Calculated properties

When Pca2₁ HfO2 with 6.25% Si on the cation sites (all stresses relaxed to zero, one SQS model Hf30Si2O64, homogeneous (not domain-wall) switching with polar and spacer layers swapped) is calculated with DFT-PBEsol (remark: the same calculation in r2SCAN+rVV10 missed its lab check; real films switch at far lower fields), the E_c (intrinsic, max. path slope, forward) is 8.9 MV/cm and the intrinsic coercive field for backward switching, from the steepest slope of the energy path is 7.8 MV/cm. When B on Si's site next to Hf on Si's site in α-quartz SiO2 in P3221 (charge -1) is calculated with DFT-r2SCAN (remark: such values missed their lab check), the initial-state ΔBE(O 1s) vs. defect-free crystal (single atom at r = 3.2 Å from defect center) is -1.23 eV, the initial-state ΔBE(Si 2p) vs. defect-free crystal (single atom at r = 3.2 Å from defect center) is -1.13 eV, the initial-state ΔBE(Si 2p) vs. defect-free crystal (single atom at r = 3.5 Å from defect center) is -1.14 eV, the initial-state ΔBE(Si 2p) vs. defect-free crystal (single atom at r = 3.7 Å from defect center) is -1.01 eV, the initial-state ΔBE(Si 2p) vs. defect-free crystal (single atom at r = 3.8 Å from defect center) is -1.23 eV and the initial-state ΔBE(Si 2p) vs. defect-free crystal (single atom at r = 4.1 Å from defect center) is -0.93 eV. When LaCu4P3 in P4/nmm (r2SCAN structure) is calculated with DFT-r2SCAN, the resistivity–mean free path product for transport along a, constant-λ approximation is 30.2 ×10⁻¹⁶ Ω m², the product of bulk resistivity and electron mean free path for current along c, with constant mean free path is 39.0 ×10⁻¹⁶ Ω m² and the ρ·λ (constant-MFP model, with ρ taken as 3/Tr σ) is 32.7 ×10⁻¹⁶ Ω m². We ran ωB97M-V/SMD//B3LYP-D4 on the intermediate in the aqueous cleavage of the Si-O bond of C6H18O3Si3 (SMILES C[Si]1(C)O[Si](C)(C)[O:2][Si:1](C)(C)O1, between its mapped atoms) by OH⁻ (3 further explicit waters, etchant at 1 mol/L, associative path; at this point: adduct) and found that its Si–O(leaving group) Wiberg bond index is 0.44, its IAO-derived charge of the silicon center is 1.64 e and its charge of the departing O atom in the intrinsic atomic orbital basis is -1.01 e. When orthorhombic iridium monosilicide in Pnma (Ir excess of 0.2 at.%) is calculated with r²SCAN + dilute-defect thermodynamics (remark: this method missed its lab check on diffusion in compounds; the perfect crystal would probably distort at 0 K; a lower path may exist; the crystal distorts easily, so it may depend on the cell; may not be converged with the cell's size), the Q_eff (E_f + E_m) for diffusion via Si interstitials, ∥ a, 300 °C is 5.28 eV. We ran DFT-r2SCAN on an O atom (bonded to 1 In, 1 Ga and 2 Zn; 3.21 Å from the defect) at an O vacancy holding one H (charge -1; as H on metal; the missing O was bonded to 1 In and 2 Ga; nearest metals Ga at 1.5 Å, Zn at 1.6 Å, Zn at 2.3 Å, Ga at 2.5 Å and Ga at 3.0 Å) in amorphous form of InGaZnO4 (remark: not checked against measurements; a learned potential made the glass; metals trap two of the electrons, and in HSE06 such forms are almost never as stable as charge +1; without the cell's charged background, about 0.2 eV higher per unit of positive charge; with the core hole its sign may differ) and found that its initial-state oxygen 1s core-electron binding energy minus its mean value in the film without defects is 0.03 eV and its change in the atom's initial-state O 1s binding energy on introducing the defect is -0.14 eV. When the gas-phase reaction Si(SiCl3)(NMe2)3 → Si(NMe2)3 + SiCl3 is calculated with PBE0-D3(BJ), the BDE_298 is 339.3 kJ mol⁻¹ and the reaction entropy at 298 K and 1 bar is 197 J/(mol K). When D022 TaNi3 in I4/mmm is calculated with DFT-r2SCAN (remark: not checked against measurements), the Fermi surface area (both spin channels included) is 22.9 Å⁻², the v_F (Fermi-surface average) is 5.13 ×10⁵ m/s and the density of states at the Fermi level is 0.365 states/(eV atom). We ran transition-state theory on r²SCAN+rVV10 on the reaction Hf(MeCp)2Me2 → C14H19Hf* + H* (by C-H scission; Hf(MeCp)2Me2 = dimethylbis(methylcyclopentadienyl)hafnium) at a full inhibitor layer of aniline (bound by aniline → C6H6N* + ½ H2; 2.0 per nm²) on bare tungsten(110) (10 Pa gas pressure, 1.48 nm² cell) (remark: not checked against measurements; an unconfirmed saddle; with estimated vibrations) and found that its Arrhenius E_a of the reaction from the adsorbed state at 250 °C is 0.52 eV, its log10(A / s⁻¹) for the reaction from the adsorbed state at 250 °C is 11.3, its decadic logarithm of the rate coefficient in s⁻¹ for reaction out of the adsorbed state at 250 °C is 6.3, its base-10 logarithm of the reverse rate coefficient in s⁻¹ at 250 °C is 1.3 and its log10 of the fraction of impinging molecules that react at 250 °C is -2.3. When an interstitial titanium atom (Ti_i) in baddeleyite-type hafnium(IV) oxide (charge +3, spin 1/2, about C1 symmetry, nucleus: O with 1 Ti at 1.97 Å and 3 Hf at 2.14 to 2.23 Å, 1.97 Å from the atom with the most spin) is calculated with PBEsol on HSE06 geometries, the ¹⁷O A_iso is 2.59 MHz, the ¹⁷O dipolar hyperfine coupling T (A∥ = a_iso + 2T) is -3.91 MHz, the quadrupolar coupling constant χ of oxygen-17 is -1.16 MHz and the N↑ − N↓ in the atom's Voronoi cell is 0.029 electrons. When bis(ethylcyclopentadienyl)ruthenium adsorbed on a full inhibitor layer of pivalic acid (bound by tBuCOOH + NH2* → C5H9O2* + NH3; 3.4 per nm²), less one molecule per cell, on a-Si3N4 with an areal density of 4.3 per nm² for NH2 and 4.3 per nm² for NH (1.16 nm² periodic slab model) is calculated with ωB97M-V//r²SCAN+rVV10 (remark: not checked against measurements; one patch of a glass that a learned potential made; the slab has a lower form), the molecular E_ads, negative for exothermic adsorption is -1.02 eV. When cubic tantalum(III) nitride in Fm-3m (fully relaxed (001)[110] shear deformation) is calculated with DFT-r2SCAN (remark: in r2SCAN the structure is unstable, or nearly so, even before it's strained), the stored elastic energy under 16.6% shear deformation is 47.0 meV per atom, the stored elastic energy under 17.5% shear deformation is 51.4 meV per atom, the stored elastic energy under 21% shear deformation is 70.9 meV per atom, the stored elastic energy under 24.5% shear deformation is 96.7 meV per atom, the stored elastic energy under 28% shear deformation is 131.1 meV per atom and the stored elastic energy under 31.5% shear deformation is 174.2 meV per atom. When wurtzite AlN with substitutional Ca on 18.8% of cations, charge-compensated by N vacancies on 6.25% of the N sublattice (fully relaxed Al39Ca9N45 supercell, one special quasi-random structure) is calculated with DFT-HSE06 (remark: not checked against measurements), the a-axis lattice parameter is 3.239 Å and the c lattice parameter is 4.988 Å. When thermal ALD of RhSi on Si-terminated MnP-type RhSi(011) (axes b < a < c) from Rh(acac)(CO)2, then SiH4, then H2 (doses: 10 Pa for 2 s then 100 Pa for 10 s then 100 Pa for 10 s, with 5 s purges, acac: acetylacetonate) is calculated with a mean-field microkinetic model on rev-vdW-DF2 (worse than guessing on published processes) (remark: this model missed its lab check; growth from the precursor alone may be false; the precursor already loosens a ligand as it lands; the model has no sink for the precursor's carbon, so any that stays limits growth; rests on which adsorbates are assumed to crowd each other; the precursor may go on decomposing, so the real window may end far lower; the film may be impure; near this end, the cycles swing, perhaps falsely, and their mean is taken), the ALD window start temperature (temperature scan 50 to 400 °C) is 400 °C. When the reaction Si-N + HBr → Si-Br + H-N of one molecule with one Si-N bond in amorphous Si2N2O network (for one 1.72 Å bond between the attacked Si (bound to 1 O, 3 N) and the leaving N (bound to 3 Si, at 87° and 122° to the bond), selected for a low-energy transition state) is calculated with PBE0-D3(BJ) on r²SCAN+rVV10 geometries (remark: a learned potential made the glass; the attacked bond doesn't fully break), the calculated zone-center band gap of the reacted supercell is 4.93 eV. When oxygen-doped InP (F-43m) with a dopant concentration of 3.1×10²⁰ atoms/cm³ (1.56% of the phosphorus replaced) (non-SOC calculation, ordered array of charge-neutral dopants, undoped r2SCAN+rVV10 cell parameters) is calculated with LAK on r²SCAN geometries (remark: not checked against measurements), the CB group velocity divided by that of the pristine host, corrected for supercell folding and taken at the level one electron per impurity atom would reach is 0.58, the unfolded conduction band (CB) weight at the Fermi level for an electron density equal to the dopant density is 82 %, the proportion of conduction-band wavefunction weight on O sites at E_F assuming one electron per dopant is 2.0 % and the wavefunction weight of the undoped conduction band on the replaced atom, at the nominal Fermi level for one electron per impurity atom is 0.6 %.